DFT results

Formula & Symmetry & System & Functional & Result \\
\hline
Fe$_4$CoPdNi$_2$ & Pm & neutral $\mathrm{Fe_{Co}}$ center (site 2 of 2), 48-atom cell & DFT-PBEsol & DOS within ~0.4 eV of E$_F$ 0.878 states/eV per atom; spin polarization near the Fermi level -51.80 %; net spin magnetic moment per cell 85.52 μ_B; highest spin moment of any atom 2.811 μ_B \\
Ti$_2$CoCu & Fm$\bar{3}$m & - & DFT-PBEsol & DOS within ~0.4 eV of E$_F$ 1.183 states/eV per atom \\
In$_2$Ga$_2$STe$_5$ & Cm & neutral $\mathrm{S_{Te}}$ center (next to 1 Ga and 2 In), 30-atom cell & DFT-PBEsol & DOS within ~0.4 eV of E$_F$ 0.099 states/eV per atom \\
HfTiGe & P$\bar{6}$2m & - & rVV10 & DOS within ~0.4 eV of E$_F$ 0.634 states/eV per atom \\
YRu2Zn2C & P4/mmm & - & DFT (LDA) & DOS within ~0.4 eV of E$_F$ 0.486 states/eV per atom \\
Zr$_2$HF & P$\bar{4}$m2 & - & DFT-r2SCAN & DOS within ~0.4 eV of E$_F$ 0.462 states/eV per atom \\
BaZnGa$_2$Al & I$\bar{4}$m2 & neutral $\mathrm{Al_{Zn}}$ center, 25-atom cell & DFT-r2SCAN & DOS within ~0.4 eV of E$_F$ 0.280 states/eV per atom \\
Sc$_8$C$_3$NS$_3$ & R$\bar{3}$m & neutral $\mathrm{S_{i}}$ center, 30-atom cell & DFT-PBEsol & DOS within ~0.4 eV of E$_F$ 0.248 states/eV per atom \\
Li$_2$PdSb & F$\bar{4}$3m & neutral $\mathrm{V_{Pd}}$ center, 32-atom cell & r2SCAN+D3(BJ) & DOS within ~0.4 eV of E$_F$ 0.308 states/eV per atom \\
Ta$_4$V$_4$FeCo$_3$ & P422 & - & r2SCAN+rVV10 & DOS within ~0.4 eV of E$_F$ 1.068 states/eV per atom; alloy formation enthalpy from the P4/nbm parent compounds TaVCo and TaVFe -1.058 meV per atom \\
CaLa$_5$S$_8$ & I$\bar{4}$ & - & DFT-r2SCAN & DOS within ~0.4 eV of E$_F$ 0.541 states/eV per atom \\
MgTa$_3$Fe$_8$ & P3m1 & neutral $\mathrm{V_{Fe}}$ center (site 2 of 4), 36-atom cell & DFT-r2SCAN & DOS within ~0.4 eV of E$_F$ 0.735 states/eV per atom; spin polarization near the Fermi level 6.50 %; net spin magnetic moment per cell 45.23 μ_B; highest spin moment of any atom 2.642 μ_B \\
ZrCo$_3$B$_2$ & R$\bar{3}$m & $\mathrm{Ti_{Zr}}$ center (site 1 of 2), 1 in 6 & DFT-HSE06 & DOS within ~0.4 eV of E$_F$ 0.289 states/eV per atom \\
Zr$_4$SnS$_8$ & R$\bar{3}$m & neutral $\mathrm{Zr_{i}}$ center, 26-atom cell & optB88-vdW & DOS within ~0.4 eV of E$_F$ 0.490 states/eV per atom \\
Ca$_3$Cu$_2$Ga$_9$ & Immm & - & TM & DOS within ~0.4 eV of E$_F$ 0.269 states/eV per atom \\
Ti$_3$CuAl$_2$ & P2/m & - & DFT-HSE06 & DOS within ~0.4 eV of E$_F$ 0.678 states/eV per atom \\